When a neutral rhodium antisite on the chromium site (Rh$_\text{Cr}$) in intermetallic CrIr$_{2}$Rh [#139] (periodic cell with 32 atoms) is calculated with DFT-PBEsol, the mean density of states in a window of roughly ±0.4 eV centred on E$_{F}$ is 1.030 states/eV per atom, the spin polarisation in the vicinity of the Fermi level is 9.92 %, the M$_{tot}$ per cell is 5.649 Bohr magnetons and the maximum spin magnetic moment on a single atom is 1.271 Bohr magnetons.

We ran DFT-PBEsol on AgHgF$_{6}$ (silver mercury fluoride) [#2] and found that its mean density of states in a window of roughly ±0.4 eV centred on E$_{F}$ is 0.255 states/eV per atom.

When Zr$_{6}$FeSb$_{2}$ (zirconium iron antimonide) [#157] is calculated with DFT-PBEsol, the mean density of states in a window of roughly ±0.4 eV centred on E$_{F}$ is 0.952 states/eV per atom.

When Li$_{2}$OsCl$_{6}$ (lithium osmium chloride) [#148] is calculated with DFT (LDA), the mean density of states in a window of roughly ±0.4 eV centred on E$_{F}$ is 0.511 states/eV per atom, the spin polarisation in the vicinity of the Fermi level is -58.83 % and the maximum spin magnetic moment on a single atom is 1.374 Bohr magnetons.